Formula & Space group & Functional & Remark & Formation energy [eV/atom] \\
\hline
Na2ZnSnSTe3 & Cm & r2SCAN+SOC & doubtful: it includes the strain energy of another functional's geometry & -0.68 \\
Hg5Sn3Se8 & R-3m & DFT-r2SCAN & - & -0.26 \\
Cu2HfP2 & P-3m1 & TPSS & doubtful: it includes the strain energy of another functional's geometry & -0.59 \\
Sc2RuNi & Fm-3m & WC & - & -0.58 \\
CdZn4SSe4 & I-4m2 & PET-OMAD-S+D3(BJ) (machine-learned potential) & - & -0.62 \\
Sb2S2Se & R-3m & DFT (LDA) & doubtful: it relaxed to a cell whose proportions differ from the given one's by over 8% & -0.33 \\
CB4Cl6O & R3m & HSE06+D3(BJ) & - & -0.77 \\
KLaTl2I6 & R3 & r2SCAN+D3(BJ) & doubtful: it includes the strain energy of another functional's geometry & -1.54 \\